Calculated properties

Compound & Space group & Method & Result \\
\hline
PdLa$_{2}$O$_{4}$ & P4/ncc & r²SCAN & m$_{e}$* in the ab plane 1.5 m₀ \\
Nb$_{3}$Ti$_{3}$Zr & P2$_{1}$/m & r²SCAN & plasma frequency ω$_{p}$ 2.36 eV; RMS Fermi velocity 1.74 ×10⁵ m/s; interconnect figure of merit ρλ 17.0 ×10⁻¹⁶ Ω m²; minimum plasma energy ħω_p 2.23 eV; maximum plasma frequency 2.56 eV; electrical resistivity times electron mean free path (ρ·λ) for transport along the best axis 14.5 ×10⁻¹⁶ Ω m² \\